Simulation summary

crystal & functional & remark & E$_a$ from the adsorbed reactant [eV] & E$_{TS}$ relative to the gas-phase reactant [eV] \\
\hline
dissociation of adsorbed CH$_2$NH into adsorbed CH$_2$N and H on Ru(0001) & optB88-vdW//rev-vdW-DF2 & the same calculation in rev-vdW-DF2 missed its lab check & 0.79 & -1.07 \\